DFT results

1. Zr$_{8}$C$_{4}$O$_{3}$ (C2/m, monoclinic): r2SCAN meta-GGA energy of formation -1.7 eV per atom